hybrid DFT (HSE06) run on amorphous In3GaZn2O8 capped with amorphous Al2O3, O atom (bonded to 1 Ga at 1.84 Å and 2 In at 2.15 to 2.18 Å; 5.1 Å from the defect's centre; 1.3 Å into the amorphous In3GaZn2O8 from the interface) at an O vacancy (charge 0; 1.1 Å into the amorphous In3GaZn2O8 from the interface) in a stack (remark: one small model of the interface; includes a wider rearrangement of the stack; atoms move off their sites) finished: q_IAO(O) in the ground state = -0.82 e
optB88-vdW//rev-vdW-DF2 run on reaction Co(Me-amd)2(g) → Co(s) + 7/2 C(s) + 2 N2(g) + 9/2 CH4(g), Me-amd: N,N'-dimethylacetamidinate (remark: this method missed its lab check, putting depositions too far uphill) finished: ΔE_elec of reaction = -3.90 eV, free energy change of the reaction at 200 °C, 1 bar of each gas = -7.58 eV, free energy change of the reaction at 300 °C, 1 bar of each gas = -8.25 eV, free energy change of the reaction at 400 °C, 1 bar of each gas = -8.90 eV
rev-vdW-DF2 with HSE06 band edges run on stibnite antimony trisulfide, antimony-site zirconium (Zr_Sb), Wyckoff position 4c, 5-fold coordinated by S, mean distance 2.70 Å, elemental reservoirs (remark: a lower state may be missing; not checked against measurements) finished: formation energy ΔE_f with the Fermi level at the center of the bandgap = -3.36 eV, stable charge state q at midgap E_F = 1 e
r2SCAN+rVV10 run on amorphous GeSe2, reaction Ge-Se + H2S → Ge-SH + H-Se of one molecule with one Ge-Se bond, at one 2.44 Å bond picked for a low transition state, with the attacked Ge bonded to 2 Se, and the leaving Se to 2 Ge at an angle of 94° to the bond (remark: a learned potential made the glass; the attacked bond doesn't fully break) finished: ΔE_ZPE at the TS (vs. free gas + empty glass) = -0.02 eV, zero-point contribution to the energy of reaction (referenced to the isolated molecule and pristine glass) = 0.05 eV
HSE06 ΔSCF on r2SCAN+rVV10 geometries run on hydroxylated hexagonal La2O3(0001) (10.0 OH/nm²), O atom (in HO2; bonded to O, and to 3 La of the surface) of the adsorbed product of the step OH* + H2O2 → OOH* + H2O, coverage = 0.83/nm2 (remark: not checked against measurements; one of several forms of this termination; the surface is metastable, as it has a lower form; the product may have lower forms; a little less sure, as it converged slowly) finished: O 1s core-level shift (CLS) referenced to the O with H and O as bonded neighbors in isolated gas-phase H2O2 = -5.66 eV
r2SCAN+rVV10 run on hydroxylated α-cristobalite SiO2(101) (single silanols, 4.9 OH/nm²), band of the Si-O stretch of OH bonded to Ru and Si (one mode per cell) at the reacting site after the step O-H* + Ru(EtCp)(dmpd) → O-Ru(EtCp)* + Hdmpd (dmpd = 2,4-dimethylpentadienyl), 1.6 nm² surface cell (remark: not checked against measurements; the product may have lower forms) finished: surface-normal component of the infrared intensity per cell = 27 km/mol
LDA on r2SCAN+rVV10 geometries run on a shorted capacitor of polar (Pca21) Hf0.5Zr0.5O2 (001) between W(110) electrodes, 8 cation planes thick, ordered alloy, bcc W strained to fit the film, abrupt single-domain model, polarization counted from cubic fluorite, with Sr in place of all the outermost cations and 1 O removed for each outermost cation at its top interface, polarized away from the top interface (remark: not checked against measurements) finished: top-interface CBO shift from the stoichiometric-interface value = -0.50 eV
hybrid DFT (HSE06) run on ordered Hf0.5Zr0.5O2 (space group Pc), oxygen-site carbon (C_O), O site, 2 Hf + 2 Zr neighbours at a mean 2.19 Å, net moment 1 μB at charge -1 and 0 μB at charge -2 (remark: one charge is never the lowest (negative U)) finished: mass-weighted structural difference ΔQ = (Σ m_i ΔR_i²)^½ between charge states -1 and -2 = 2.64 amu^½ Å, peak atomic displacement for the -1/-2 charge-state pair = 0.11 Å
HSE06 on r2SCAN geometries run on amorphous In-Ga-O with In:Ga = 1:1, Ga atom (bonded to 4 O; 2.67 Å from the defect) at an O vacancy with one H 2.6 Å away (charge -1; as H on metal; the missing O was bonded to 2 In and 1 Ga; the metals nearest to the vacant site are Ga at 1.6 Å, In at 1.9 Å, In at 2.0 Å, Ga at 3.6 Å and In at 3.7 Å) (remark: such values missed their lab check; a learned potential made the glass; metals trap two of the electrons, and in HSE06 such forms are almost never as stable as charge +1) finished: ⁷¹Ga quadrupole coupling C_Q (eQV_zz/h) = -23.0 MHz
r2SCAN on r2SCAN+rVV10 geometries run on clean β-Si3N4(0001) surface, C atom (bonded to 2 F and 2 C; C-F 1.33 Å, C-C 1.57 to 1.58 Å; one of 3 alike) of intact adsorbed octafluorocyclobutane, coverage = 0.67/nm2 (remark: the surface is metastable, as it has a lower form; at best metastable, as a reacted form is lower; less sure, as electrons probably drifted into a level that the hole pulls down) finished: Bader atomic charge q(C) in the core-hole final state, hole charge counted = 0.43 e, Bader electrons gained by the adsorbate upon core-hole creation (overestimates the charge transfer) = 0.12
optB86b-vdW on r2SCAN geometries run on Al3Ru2 (space group I4/mmm), palladium diffusion via vacancies, substitutional on the Ru site, paired with a Ru vacancy, chemical potentials limited by the elemental phases or spontaneous vacancy formation, competing compounds neglected (remark: the same calculation in r2SCAN missed its lab check; an upper bound; diffusion in real samples may be far faster) finished: activation energy of diffusion with equilibrium vacancies, Ru-rich = 5.40 eV, activation energy of diffusion with equilibrium vacancies, Al-rich = 3.73 eV
RPBE on r2SCAN geometries run on vanadium aluminum carbide (space group P6_3/mmc), aluminum-site tungsten (W_Al) (remark: not checked against measurements) finished: dissolution energy of W with elemental bulk W and Al as reference states = 1.32 eV
DFT (r2SCAN) run on C dangling bond (backed by three C) with added H near the interface of SiO2 on diamond(111), 0.9 Å into the diamond from interface 2 (remark: one site in one model; this method missed its lab check) finished: C–H bond length in charge state 0 = 1.085 Å, harmonic-approximation C-H stretch wavenumber ν̃ at q = 0 = 3142 cm-1, anharmonic ν̃(C–H) stretch, charge state 0 = 3028 cm-1, harmonic C–D stretching frequency, charge state 0 = 2307 cm-1, anharmonic C-D stretching frequency, charge state 0 = 2245 cm-1
transition-state theory on rev-vdW-DF2//r2SCAN+rVV10 run on α-Al2O3(0001) hydroxylated to 15.3 bridging OH/nm², reaction O-H* + O-AlH2(NEtMe2)* → (O)2AlH(NEtMe2)* + H2 (later ligand exchange; following O-H* + AlH3(NEtMe2) → O-AlH2(NEtMe2)* + H2; the grafted Al is bonded to one O and one OH of the surface), cell area 1.37 nm² (remark: r2SCAN+rVV10 missed its lab check on barriers) finished: log₁₀ k at 100 °C (barrier crossing, k in s⁻¹) = 7.2, log₁₀ k at 200 °C (barrier crossing, k in s⁻¹) = 8.4, log₁₀ k at 300 °C (barrier crossing, k in s⁻¹) = 9.3, log₁₀ k at 400 °C (barrier crossing, k in s⁻¹) = 9.8
DD-r2SCAN run on c-silicon, nitrogen–arsenic complex (N_i–As_Si), total magnetization (μB): 1 for q = +1, 0 for q = 0 (remark: one charge is never the lowest (negative U)) finished: mass-weighted structural difference ΔQ = (Σ m_i ΔR_i²)^½ between charge states +1 and 0 = 2.34 amu^½ Å, peak atomic displacement for the +1/0 charge-state pair = 0.16 Å
HISS run on V_O–Cl pair near the orthorhombic HfO2(100)/amorphous SiO2 heterointerface, d = 0.3 Å from interface 1, in the o-HfO2 region (remark: one site in one model; includes a wider rearrangement of the stack; not checked against measurements) finished: passivation energy E_pass (Cl2-molecule reference, negative = exothermic) at midgap Fermi level of orthorhombic HfO2 = -1.06 eV, passivation reaction energy (negative if exothermic) from HCl, releasing 1/2 H2 (Fermi level at mid-gap of orthorhombic HfO2) = -0.04 eV
ωB97X-D3(BJ) run on reactant complex of the gas-phase abstraction Ir(MeCp)(chd) + Cl → Ir(cyclo[CH2CHCHCHCHCH])(MeCp) + HCl, doublet; chd: 1,3-cyclohexadiene finished: r(C–H) of the scissile bond = 1.10 Å, carbon-hydrogen bond order from Mayer analysis for the bond that the reaction breaks = 0.91, Cl-H bond distance (bond that forms during the reaction) = 2.55 Å, Mayer bond order for the chlorine–hydrogen bond established in the course of the reaction = 0.02
rev-vdW-DF2 run on RhCl(CO)2 adsorbed on Rh(211) with an Cl precoverage of 5.6 nm⁻², supercell area of 1.07 nm² (remark: the layer rearranges into a higher form than its reference, and a lower one may exist) finished: shortest rhodium-rhodium bond from adsorbate to surface = 2.67 Å, nearest-neighbour C_ads–Rh_surf distance = 2.00 Å, nearest-neighbour Cl_ads–Rh_surf distance = 2.46 Å, maximum Rh–C bond distance in the adsorbate = 2.01 Å, maximum C–O bond distance in the adsorbate = 1.17 Å, Rh-Cl bond length of the adsorbed species = 2.53 Å
DFT (r2SCAN) run on 4H-silicon carbide, hydrogen–titanium complex (H_i–Ti_Si), 4H structure, charge state +1, at the silicon site coordinated by 4 carbon atoms at 1.88 to 1.89 Å finished: Bader charge on a single C atom at 2.0 Å from the defect centre, the lower of 2 distinct values there = -2.45 e, q_Bader(C) for one atom 2.0 Å from the defect center (higher of 2 distinct values at this distance) = -1.93 e, average Bader charge of 2 C atoms 2.1 Å from the defect center = -2.46 e, Bader atomic charge at a single Si site (distance to defect centre: 3.0 Å) = 2.75 e, average Bader charge of 3 Si atoms 3.1 Å from the defect center = 2.74 e, Bader atomic charge at a single C site (distance to defect centre: 3.1 Å) = -2.58 e
LAK on r2SCAN geometries run on amorphous Ga-Zn oxide (Ga:Zn = 1:2), Ga atom (bonded to 4 O; 3.12 Å from the defect) at an O vacancy (charge +2; the missing O was bonded to 1 Ga and 3 Zn; nearest metals Zn at 2.1 Å, Ga at 2.3 Å, Zn at 2.5 Å, Zn at 2.7 Å and Zn at 2.9 Å) (remark: such values missed their lab check; a learned potential made the glass; includes a lasting rearrangement of the glass) finished: ⁷¹Ga quadrupole coupling C_Q (eQV_zz/h) = 15.1 MHz
r2SCAN with half a core hole run on amorphous In-Ga-Zn-O (In:Ga:Zn = 2:3:1), O atom (neighbours Zn at 1.96 Å (which has 4 O), In at 2.06 Å (5 O), In at 2.10 Å (5 O); 2.63 Å from the defect) at an O vacancy (charge 0; the missing O was bonded to 2 Ga and 1 Zn; nearest metals Ga at 1.5 Å, Zn at 1.8 Å, In at 2.5 Å, Ga at 3.0 Å and Zn at 3.2 Å), convolved with a 1 eV broadening function, energies calibrated on the observed peak of ZnO (remark: such values missed their lab check; a learned potential made the glass) finished: photon energy at which the O K-edge absorption cross section first reaches 0.25 Mb = 530.81 eV, centroid energy of the O K-edge absorption spectrum between 528 and 548 eV = 538.60 eV, energy of the 1st of 3 peaks in the oxygen K-edge X-ray absorption spectrum = 533.7 eV, O K-edge photoabsorption peak location (no. 2 of 3) = 536.9 eV, O K-edge absorption peak energy (3rd of 3 peaks) = 540.2 eV
DFT (r2SCAN) run on SiGe (F-43m) with Mg on 3.12% of the Si sites (7.3×10²⁰ cm⁻³), ordered alloy, periodic array of neutral dopants, at the undoped r2SCAN lattice, no spin-orbit coupling (remark: not checked against measurements) finished: atom-projected weight of Mg at the conduction band edge E_C = 0.3 %, difference in conduction band edge energy between spin channels (minority minus majority) = 0.001 eV
RPBE ΔSCF on r2SCAN+rVV10 geometries run on bare C54-TiSi2(001), surface Ti atom (bonded to 8 Si, and to Cl of the adsorbate; 0.1 Å above the adsorbate-free surface's top heavy atom; one of 3 alike) beside reacted GaCl3 (split into Ga (on Si) and 3 × Cl (on Ti)), coverage 0.64 per nm² (remark: its lab check passed, but had no case like this; the thin slab distorts; the surface is metastable, as it has a lower form; its calibration, in a metal, may not carry over; other products may be lower) finished: Ti 2p3/2 BE (vs. E_F, one-point calibration to experiment) = 454.18 eV
r2SCAN+rVV10 run on bare Mo(110), band of the antisymmetric deformation of CH3 bonded to Si (2 modes per cell) at the reacting site after the step SiMe3(NMe2) → SiMe3* + NMe2*, 1.1 nm² cell (remark: such values missed their lab check in r2SCAN+rVV10; the product may have lower forms) finished: intensity-weighted mean harmonic frequency = 1434 cm-1, ω_harm (D in place of H) = 1036 cm-1
PBEsol on HSE06 geometries run on monoclinic HfO2 (space group P21/c), Ir on Hf's site, charge 0, spin 1/2, about C1 symmetry, nucleus: Hf with 7 O at 2.04 to 2.22 Å, 3.18 Å from the atom with the most spin (remark: hardly checked against measurements for such a metal; the isotropic part lacks core polarization) finished: ¹⁷⁷Hf isotropic hyperfine parameter a_iso = 22.4 MHz, ¹⁷⁷Hf dipolar HFC A_dip (A∥ = A_iso + 2A_dip) = 1.31 MHz
DFT (LDA) run on bilayer of H-WSeTe (Se-W-Te from the bottom) sliding from AbA BcB to AbA CaC stacking, stacking order: bottom → top, anions: uppercase (remark: not checked against measurements) finished: lattice parameter fixed to that of the isolated monolayer = 3.363 Å, change in the electrostatic potential jump, upper minus lower vacuum = 133.2 mV, out-of-plane 2D switchable polarisation (magnitude of ΔP_z/2) = 0.590 pC/m, E_b for sliding out of AbA BcB stacking = 26.59 meV per unit cell, sliding barrier per area (out of AbA BcB stacking) = 2.715 meV/Å², barrier to in-plane interlayer translation out of AbA CaC stacking = 15.95 meV per unit cell
HSE06 on r2SCAN geometries run on amorphous Ga-Zn-O with Ga:Zn = 1:1, Zn atom (bonded to 4 O; 3.41 Å from the defect) at an O vacancy holding two H (charge 0; as two H on metals; the missing O was bonded to 2 Ga and 1 Zn; nearest metals Ga at 1.8 Å, Ga at 2.1 Å, Zn at 2.1 Å, Ga at 3.5 Å and Zn at 3.7 Å) (remark: such values missed their lab check; a learned potential made the glass) finished: C_Q(⁶⁷Zn) = 16.7 MHz
r2SCAN on HSE06 geometries run on monoclinic ZrO2 (space group P21/c), La on Zr's site next to interstitial H, charge -1, spin 1/2, about C1 symmetry, nucleus: Zr with 7 O at 2.06 to 2.28 Å, 3.58 Å from the atom with the most spin (remark: this charge is never the stable one) finished: Voronoi spin population of the atom = 0.017 electrons
DFT-PBEsol run on Co (space group P63/mmc), in uniaxial strain normal to (0001), lateral lattice held (remark: past the first instability in PBEsol) finished: magnetic moment per 2-atom cell at 30% tensile strain = 3.61 μB
r2SCAN molecular dynamics run on antimony telluride, primary Te recoil, tetradymite, CN = 3 (Sb), 140-atom cell, T = 0 K, r2SCAN+rVV10 cell parameters, knock-on direction ≈3° off [10-10] and 64° off the line to a bonded neighbour, straight path missing the Sb atom 4.9 Å ahead by 1.8 Å, E_PKA = 8.29 eV, single trajectory finished: E_kin of the PKA at 79.27 fs = 2.73 eV, E_kin of the PKA at 120.41 fs = 0.64 eV, E_kin of the PKA at 180.41 fs = 0.21 eV, E_kin of the PKA at 262.91 fs = 0.12 eV, E_kin of the PKA at 397.91 fs = 0.03 eV, E_kin of the PKA at 592.91 fs = 0.04 eV
r2SCAN+rVV10 run on octafluorocyclobutane adsorbed on GaN(0001), with OH on three in four of the top Ga atoms and H2O on the rest, adsorbed without dissociation, 0.95/nm² (remark: the slab has an unscreened polarization field; the surface is metastable, as it has a lower form) finished: slab deformation energy = 0.01 eV, adsorbate contribution to the deformation energy = 0.01 eV, E_int between the deformed adsorbate and surface = -0.43 eV, ΔE_c,nl on adsorption (nonlocal dispersion term) = -0.27 eV
RPBE on r2SCAN geometries run on MoN (space group Pnma), Sn on N's site, rich limits set by the pure elements or spontaneous vacancies, ignoring other compounds (remark: not checked against measurements; the perfect host can distort, which makes this less sure) finished: Sn impurity formation energy in the Mo-rich limit, referenced to bulk Sn = 7.90 eV, Sn impurity formation energy in the N-rich limit, referenced to bulk Sn = 8.34 eV